the aqueous species Bi(HO2)(OH)(H2O)3⁺ (roughly square pyramidal, singlet, ligand bound by 1 O, protonated at O; ligand, in any protonation state: peroxide) was studied in B3LYP-D4/C-PCM with 12 explicit outer waters, where its mean Bi–O_ligand bond distance equals 2.231 Å, its ⟨r(Bi–OOH)⟩ equals 2.143 Å, its mean Bi–O(water) bond distance equals 2.521 Å, its hydrogen-bond number NHB (donor: solute, acceptor: outer waters) equals 8 and its number of HOH···solute hydrogen bonds from the outer waters equals 5.